crystal  space group  functional  formation enthalpy [eV per atom]
ordered Hg0.5Zn0.5Se0.5Te0.5  R3m  MACE-MPA-0+D3(BJ) (machine-learned potential)  -0.27
RbMnF4  P2_1/c  PBE+U  -2.96